First-principles data

Within r2SCAN meta-GGA, Mg3Ru2RhSn3 (#189) is found to have an energy of formation of -0.2 eV per atom.
Within r2SCAN+rVV10, C8H8Cl2CoN2S2 (#15) is found to have an energy of formation of -0.2 eV per atom.
Within r2SCAN+rVV10, RbPSeS2 (#71) is found to have an energy of formation of -0.8 eV per atom.
Within r2SCAN meta-GGA, Y2FeGe4 (#38) is found to have an energy of formation of -0.6 eV per atom.
Hf4SiC2P (P-6m2) was studied in r2SCAN meta-GGA, where its energy of formation equals -1.0 eV per atom.
La2CuAl6Si4 (#166) was studied in r2SCAN meta-GGA, where its energy of formation equals -0.4 eV per atom.
K2NpBr2Cl4 (#12) was studied in r2SCAN+rVV10, where its energy of formation equals -2.1 eV per atom.
Within r2SCAN+rVV10, CdH2Cl2 (C2/m) is found to have an energy of formation of -0.8 eV per atom.
Hf6FeSb2 (#189) was studied in r2SCAN meta-GGA, where its energy of formation equals -0.4 eV per atom.
Within r2SCAN+U, Sr2V2OF10 (Cmce) is found to have an energy of formation of -3.5 eV per atom.
Within r2SCAN+U, Sr2BiCrO6 (#12) is found to have an energy of formation of -2.3 eV per atom.
Within r2SCAN meta-GGA, Pd4BiAs (#11) is found to have an energy of formation of -0.3 eV per atom.
Within r2SCAN meta-GGA, LaAuAl4 (Cmcm) is found to have an energy of formation of -0.5 eV per atom.
C5H4ClN3O2 (#62) was studied in r2SCAN+rVV10, where its energy of formation equals -0.1 eV per atom.
Rb3SnCl6 (#14) was studied in r2SCAN+rVV10, where its energy of formation equals -1.9 eV per atom.
Mg2CuAl3 (#194) was studied in r2SCAN meta-GGA, where its energy of formation equals -0.1 eV per atom.
Within r2SCAN+rVV10, Ba4Se (#221) is found to have an energy of formation of -0.8 eV per atom.
Cu5Au6Ga (#10) was studied in r2SCAN meta-GGA, where its energy of formation equals -0.1 eV per atom.
AgTaO3 (#62) was studied in r2SCAN meta-GGA, where its energy of formation equals -2.2 eV per atom.
AgNI (#14) was studied in r2SCAN+rVV10, where its energy of formation equals -0.2 eV per atom.
Tl3La2MnS6 (C2/m) was studied in r2SCAN+rVV10, where its energy of formation equals -1.3 eV per atom.
CaRu4As12 (#204) was studied in r2SCAN meta-GGA, where its energy of formation equals -0.5 eV per atom.
Within r2SCAN meta-GGA, Y2Ir3Zn (#166) is found to have an energy of formation of -0.8 eV per atom.
Cs2PuCl4F2 (#12) was studied in r2SCAN+U, where its energy of formation equals -2.7 eV per atom.
Co3CrN4 (I-42m) was studied in r2SCAN meta-GGA, where its energy of formation equals -0.1 eV per atom.
Within r2SCAN meta-GGA, Ta4FeRu3 (I4/mmm) is found to have an energy of formation of -0.3 eV per atom.
Na3Ba2UO6 (C2/m) was studied in r2SCAN+U, where its energy of formation equals -2.7 eV per atom.
Sr2GaVO6 (#225) was studied in r2SCAN meta-GGA, where its energy of formation equals -2.8 eV per atom.
Rb2LiCaCl5 (#36) was studied in r2SCAN+rVV10, where its energy of formation equals -2.4 eV per atom.
ZrCu3Ge2 (C2/m) was studied in r2SCAN meta-GGA, where its energy of formation equals -0.3 eV per atom.
Eu2GaI (P21/m) was studied in r2SCAN+rVV10, where its energy of formation equals -1.1 eV per atom.
Tl3YSb2Te6 (C2/m) was studied in r2SCAN+rVV10, where its energy of formation equals -0.6 eV per atom.